r²SCAN predicts that F3K2Tl (space group C2/m, monoclinic) has an electron effective mass for density of states calculations of 1.9 mₑ, a N_c at 300 K of 6.4e+19 cm^-3, an E_CB2 − E_CB1 of 1.11 eV, a hole effective mass m_p* of 3.9 mₑ, a density-of-states mass m_d* for holes of 6.3 mₑ and a valence-band effective DOS at 300 K of 3.9e+20 cm^-3.
r²SCAN gives Sr2H3I (space group P-3m1) an electron effective mass for density of states calculations of 3.3 mₑ, a N_c at 300 K of 1.5e+20 cm^-3, an E_CB2 − E_CB1 of 0.00 eV, a hole effective mass m_p* of 0.41 mₑ, a density-of-states mass m_d* for holes of 0.66 mₑ and a valence-band effective DOS at 300 K of 1.3e+19 cm^-3.
r²SCAN+rVV10 gives C12H14BiBr5N2 (space group P21/c) an electron effective mass for density of states calculations of 4.2 mₑ, a N_c at 300 K of 2.2e+20 cm^-3, an E_CB2 − E_CB1 of 0.00 eV, a hole effective mass m_p* of 1.1 mₑ, a density-of-states mass m_d* for holes of 2.2 mₑ and a valence-band effective DOS at 300 K of 8e+19 cm^-3.
r²SCAN predicts that Li3PuS6Sc2 (space group C2/m, monoclinic) has an electron effective mass for density of states calculations of 16 mₑ, a N_c at 300 K of 1.6e+21 cm^-3, an energy separation to the next conduction band of the same spin of 0.00 eV, a density-of-states mass m_d* for holes of 21 mₑ, a valence-band effective DOS at 300 K of 2.4e+21 cm^-3 and a spacing between the uppermost valence band and the next one of like spin of 0.11 eV.
r²SCAN+rVV10 gives C16H13ClO2 (space group P21) an electron effective mass for density of states calculations of 8.2 mₑ, a N_c at 300 K of 5.9e+20 cm^-3, an E_CB2 − E_CB1 of 0.00 eV, a hole effective mass m_p* of 3.8 mₑ, a density-of-states mass m_d* for holes of 6.3 mₑ and a valence-band effective DOS at 300 K of 4e+20 cm^-3.
r²SCAN predicts that Ag2CaS4Sn (space group I222, orthorhombic) has an electron effective mass for density of states calculations of 0.36 mₑ, a N_c at 300 K of 5.5e+18 cm^-3, an E_CB2 − E_CB1 of 1.00 eV, a hole effective mass m_p* of 0.47 mₑ, a density-of-states mass m_d* for holes of 0.56 mₑ and a valence-band effective DOS at 300 K of 1e+19 cm^-3.
r²SCAN gives CuO12P3TiZn (space group R3c, rhombohedral) an electron effective mass for density of states calculations of 16 mₑ, a N_c at 300 K of 1.6e+21 cm^-3, an energy separation to the next conduction band of the same spin of 0.00 eV, a hole effective mass m_p* of 3.1 mₑ, a density-of-states mass m_d* for holes of 3.3 mₑ and a valence-band effective DOS at 300 K of 1.5e+20 cm^-3.
r²SCAN+rVV10 predicts that Br4In3Tl (space group Cmmm, orthorhombic) has an electron effective mass for density of states calculations of 0.55 mₑ, a N_c at 300 K of 1e+19 cm^-3, an E_CB2 − E_CB1 of 0.00 eV, a hole effective mass m_p* of 0.29 mₑ, a density-of-states mass m_d* for holes of 0.43 mₑ and a valence-band effective DOS at 300 K of 7.1e+18 cm^-3.
r²SCAN gives Hf2N2S (space group P63/mmc, hexagonal) an electron effective mass for density of states calculations of 0.75 mₑ, a N_c at 300 K of 1.6e+19 cm^-3, an E_CB2 − E_CB1 of 0.43 eV, a hole effective mass m_p* of 0.48 mₑ, a density-of-states mass m_d* for holes of 0.48 mₑ and a valence-band effective DOS at 300 K of 8.3e+18 cm^-3.
r²SCAN gives BrMoO4Sc (space group C2/m, monoclinic) an electron effective mass for density of states calculations of 1.7 mₑ, a N_c at 300 K of 5.6e+19 cm^-3, an E_CB2 − E_CB1 of 0.13 eV, a hole effective mass m_p* of 4.7 mₑ, a density-of-states mass m_d* for holes of 6.3 mₑ and a valence-band effective DOS at 300 K of 4e+20 cm^-3.
r²SCAN+rVV10 predicts that AcNa2ScTe4 (space group P2/m, monoclinic) has an electron effective mass for density of states calculations of 1.1 mₑ, a N_c at 300 K of 2.8e+19 cm^-3, an E_CB2 − E_CB1 of 0.06 eV, a hole effective mass m_p* of 0.62 mₑ, a density-of-states mass m_d* for holes of 0.81 mₑ and a valence-band effective DOS at 300 K of 1.8e+19 cm^-3.
r²SCAN+rVV10 predicts that Ba4PbBr10 (space group Immm) has an electron effective mass for density of states calculations of 2.1 mₑ, a N_c at 300 K of 7.4e+19 cm^-3, an E_CB2 − E_CB1 of 0.48 eV, a hole effective mass m_p* of 1.3 mₑ, a density-of-states mass m_d* for holes of 3.9 mₑ and a valence-band effective DOS at 300 K of 1.9e+20 cm^-3.
r²SCAN+rVV10 predicts that CeLiSr2Te4 (space group P2/m, monoclinic) has an electron effective mass for density of states calculations of 0.82 mₑ, a N_c at 300 K of 1.9e+19 cm^-3, an energy separation to the next conduction band of the same spin of 0.19 eV, a density-of-states mass m_d* for holes of 26 mₑ, a valence-band effective DOS at 300 K of 3.3e+21 cm^-3 and a spacing between the uppermost valence band and the next one of like spin of 0.54 eV.
r²SCAN gives Li4O4Pu (space group C2/m, monoclinic) an electron effective mass for density of states calculations of 12 mₑ, a N_c at 300 K of 1e+21 cm^-3, an energy separation to the next conduction band of the same spin of 0.10 eV, a hole effective mass m_p* of 21 mₑ, a density-of-states mass m_d* for holes of 17 mₑ and a valence-band effective DOS at 300 K of 1.7e+21 cm^-3.
r²SCAN+rVV10 gives Fe(C3H6O)2(SCN)2 (space group P-1, triclinic) an electron effective mass for density of states calculations of 2.9 mₑ, a N_c at 300 K of 1.2e+20 cm^-3, an energy separation to the next conduction band of the same spin of 0.49 eV, an energy separation to the opposite-spin conduction band minimum of 0.96 eV, a hole effective mass m_p* of 12 mₑ and a density-of-states mass m_d* for holes of 11 mₑ.
r²SCAN+rVV10 gives K3Pm2Te6Tm (space group C2/m, monoclinic) an electron effective mass for density of states calculations of 1.4 mₑ, a N_c at 300 K of 4e+19 cm^-3, an E_CB2 − E_CB1 of 0.20 eV, a hole effective mass m_p* of 0.53 mₑ, a density-of-states mass m_d* for holes of 0.98 mₑ and a valence-band effective DOS at 300 K of 2.5e+19 cm^-3.
r²SCAN gives La6O12Te (space group R-3, rhombohedral) an electron effective mass for density of states calculations of 1.2 mₑ, a N_c at 300 K of 3.3e+19 cm^-3, an E_CB2 − E_CB1 of 1.09 eV, a hole effective mass m_p* of 5.6 mₑ, a density-of-states mass m_d* for holes of 15 mₑ and a valence-band effective DOS at 300 K of 1.5e+21 cm^-3.
r²SCAN predicts that AsPRu (space group Pmn21, orthorhombic) has an electron effective mass for density of states calculations of 1.4 mₑ, a N_c at 300 K of 4.1e+19 cm^-3, an E_CB2 − E_CB1 of 0.27 eV, a hole effective mass m_p* of 0.38 mₑ, a density-of-states mass m_d* for holes of 1.0 mₑ and a valence-band effective DOS at 300 K of 2.5e+19 cm^-3.
r²SCAN gives InO4Ta (space group Pnc2, orthorhombic) an electron effective mass for density of states calculations of 1.3 mₑ, a N_c at 300 K of 3.9e+19 cm^-3, an E_CB2 − E_CB1 of 0.45 eV, a hole effective mass m_p* of 2.2 mₑ, a density-of-states mass m_d* for holes of 4.6 mₑ and a valence-band effective DOS at 300 K of 2.5e+20 cm^-3.
r²SCAN+U gives MgMn2O8V2 (space group Amm2, orthorhombic) an electron effective mass for density of states calculations of 3.8 mₑ, a N_c at 300 K of 1.8e+20 cm^-3, an energy separation to the next conduction band of the same spin of 0.05 eV, a hole effective mass m_p* of 15 mₑ, a density-of-states mass m_d* for holes of 13 mₑ and a valence-band effective DOS at 300 K of 1.2e+21 cm^-3.
r²SCAN+U gives CaFe4O16P4 (space group P-1, triclinic) an electron effective mass for density of states calculations of 17 mₑ, a N_c at 300 K of 1.7e+21 cm^-3, an energy separation to the next conduction band of the same spin of 0.00 eV, a density-of-states mass m_d* for holes of 17 mₑ, a valence-band effective DOS at 300 K of 1.8e+21 cm^-3 and a spacing between the uppermost valence band and the next one of like spin of 0.03 eV.
r²SCAN+rVV10 predicts that NpPb2Se6Tl3 (space group C2/m, monoclinic) has an electron effective mass for density of states calculations of 2.4 mₑ, a N_c at 300 K of 9.5e+19 cm^-3, an energy separation to the next conduction band of the same spin of 0.06 eV, a hole effective mass m_p* of 1.5 mₑ, a density-of-states mass m_d* for holes of 3.4 mₑ and a valence-band effective DOS at 300 K of 1.6e+20 cm^-3.
r²SCAN predicts that Na2TbMoO4(PO4) (space group Ibca) has an electron effective mass for density of states calculations of 5.5 mₑ, a N_c at 300 K of 3.3e+20 cm^-3, an E_CB2 − E_CB1 of 0.00 eV, a hole effective mass m_p* of 12 mₑ, a density-of-states mass m_d* for holes of 9.4 mₑ and a valence-band effective DOS at 300 K of 7.3e+20 cm^-3.
r²SCAN+rVV10 gives AgBr3ClRb2 (space group Amm2, orthorhombic) an electron effective mass for density of states calculations of 6.6 mₑ, a N_c at 300 K of 4.3e+20 cm^-3, an energy separation to the next conduction band of the same spin of 2.92 eV, a hole effective mass m_p* of 2.6 mₑ, a density-of-states mass m_d* for holes of 7.0 mₑ and a valence-band effective DOS at 300 K of 4.6e+20 cm^-3.